hydroxylated m-HfO2(-111) with 2.3 terminal and 2.3 bridging OH groups per nm², reaction O-Ta(NMe2)4* + H2O → O-Ta(NMe2)3(OH)* + HNMe2 (co-reactant's ligand exchange; following O-H* + Ta(NMe2)5 → O-Ta(NMe2)4* + HNMe2; the grafted Ta is bonded to one O and one OH of the surface), 1.31 nm² cell / r2SCAN+rVV10 / interatomic distance of the newly created Ta-O bond in the reaction product: 2.18 Å